Q: What does r²SCAN on HSE06 geometries give for interstitial F in α-quartz SiO2 (P3221) (charge 0, spin 1/2, about C1 symmetry, nucleus: O with 2 Si at 1.61 to 1.62 Å, 2.21 Å from the atom with the most spin) (remark: in a test radical the isotropic part was over 25% off the all-electron value)?
A: The isotropic ¹⁷O HFCC is -79.6 MHz and the anisotropic part b of the ¹⁷O hyperfine interaction (A∥ = a_iso + 2b) is -27.4 MHz.

Q: What does PBEsol on HSE06 geometries give for interstitial W in monoclinic HfO2 (P21/c) (charge -1, spin 1/2, about C1 symmetry, nucleus: O with 4 Hf at 2.15 to 2.26 Å, 3.03 Å from the atom with the most spin)?
A: The isotropic ¹⁷O HFCC is -40.5 MHz, the anisotropic part b of the ¹⁷O hyperfine interaction (A∥ = a_iso + 2b) is -6.78 MHz, the ¹⁷O NQCC is -0.57 MHz and the Voronoi spin population of the atom is 0.071 electrons.

Task: estimate the r²SCAN on HSE06 geometries result for interstitial O in α-Al₂O₃ (charge +2, spin 1, about C1 symmetry, nucleus: O with 4 Al at 1.87 to 2.03 Å, 2.29 Å from the atom with the most spin) (remark: a lower, rearranged state exists; the ground state is unsure; in a test radical the isotropic part was over 25% off the all-electron value).
Answer: isotropic ¹⁷O HFCC -8.14 MHz and anisotropic part b of the ¹⁷O hyperfine interaction (A∥ = a_iso + 2b) -8.13 MHz